First-principles data

crystal & space group & theory & result \\
\hline
CaPd2Zn2 & I4/mmm, No. 139 & DFT-r2SCAN & mean atoms-in-molecules (AIM) charge on Ca 1.45 e; mean atoms-in-molecules (AIM) charge on Pd -0.68 e; mean atoms-in-molecules (AIM) charge on Zn -0.04 e \\
As3Se2 & R-3m, No. 166 & r2SCAN+rVV10 & mean atoms-in-molecules (AIM) charge on As 0.26 e; mean atoms-in-molecules (AIM) charge on Se -0.39 e \\